According to r²SCAN+rVV10, Sb substituting for Ge (site 3 of 5) in WGeSi [Cm] (6.67% Sb) has a DOS within ~0.4 eV of EF of 0.163 states/eV per atom.

At the LDA level, bismuth incorporated on the titanium sublattice (BiTi) (next to 4 C and 2 N) in Ti₄C₃N [Pm3̄m] (substituted fraction x = 1/16) shows a DOS within ~0.4 eV of EF of 0.277 states/eV per atom.

At the PBE level, germanium incorporated on the carbon sublattice (GeC) in WC [Immm] (-1.5% biaxial strain in the (110) plane, 1/16 doping) shows a DOS within ~0.4 eV of EF of 0.474 states/eV per atom.

According to r2SCAN, boron incorporated on the carbon sublattice (BC) (site 2 of 4) in NbSi₃C₄ [P3m1] (substituted fraction x = 1/16) has a DOS within ~0.4 eV of EF of 0.265 states/eV per atom.